compound & space group & functional & softest optical mode frequency at q = 0 (negative if unstable) [1/cm] \\
\hline
Fe2PtNi5 & Pmm2 & PET-OMat-S (machine-learned potential) & 69.67 \\